DFT results

crystal	symmetry	case	method	remark	defect formation energy [eV]
Mo2STe3	P-6m2	neutral Mo-on-Te antisite (site 1 of 3), 48-atom cell, from the pure elements	SevenNet-l3i5 (machine-learned potential)	doubtful: it includes the strain energy of another functional's geometry	2.62
KCrC4H4O10	C2/m, no. 12	neutral oxygen vacancy (V_O) (site 2 of 3), relative to the pure elements, supercell of 40 atoms	DFT-PBEsol	-	4.37
AuAgIn4	P4/mmm	neutral Au-on-In antisite, 24-atom cell, from the pure elements	DFT-PBEsol	doubtful	0.38
In4PAs3	R-3m	neutral In vacancy (next to 6 As), 32-atom cell, from the pure elements	DFT-PBEsol	-	2.00